First-principles data

orthorhombic RuNbCN (Amm2) by r2SCAN+SOC -> density of states within about 0.2 eV of the Fermi level 0.488 states/eV per atom
orthorhombic intermetallic AgPd₂Pt₅ (Amm2) by EAM (force field) -> bulk modulus 248 GPa
tetragonal yttrium titanium nitride YTiN (P4/nmm) by GGA-PBEsol -> bulk modulus 140 GPa
orthorhombic Al₃BP₄ (Amm2) by PET-OMat-S (machine-learned potential) -> formation energy -0.39 eV/atom
orthorhombic ordered Mg₀.₇₅Cd₀.₂₅F₂ (Immm) by optB86b-vdW (remark: doubtful: it includes the strain energy of another functional's geometry) -> energy of mixing from MgF2 and CdF2 in the P42/mnm structure 25.93 meV/atom
tetragonal rubidium gold chloride Rb₃AuCl₂ (I4/mmm) by GGA-PBEsol -> elastic Debye temperature 133.6 K
monoclinic CdGa₂Se₂Te₂ (C2) by SCAN+rVV10 -> formation energy -0.50 eV/atom
tetragonal Sc₂FeCuCo₄C₂ (I4/mmm), at 4 GPa by vdW-DF3-opt1 -> density of states within about 0.2 eV of the Fermi level 0.573 states/eV per atom
hexagonal ordered LiBaSb₀.₅As₀.₅ (P-6m2) by r2SCAN meta-GGA -> mean electron effective mass 0.40 m_e
rhombohedral ordered In₀.₇₅Ga₀.₂₅P₀.₇₅Sb₀.₂₅ (R3m), on the lattice of In3GaAs3Sb by r2SCAN meta-GGA -> lowest optical phonon at the zone centre (negative if imaginary) 42.24 cm⁻¹
Ti2AuH2 (I4/mmm) by PBEsol+DMFT -> largest lasting moment of a d shell in the paramagnet 0.273 μB, largest instantaneous moment of a d shell 1.656 μB, mass enhancement of the quasiparticles 1.259
tetragonal intermetallic MgZrRuAg (P4mm) by GGA-PBEsol -> bulk modulus 105 GPa